YSb3S6 in P21/m by HSE06 with spin-orbit coupling => excess of the least direct gap over the band gap by HSE06 with spin-orbit coupling 0.02 eV, narrowing of HSE06's band gap by spin-orbit coupling 0.03 eV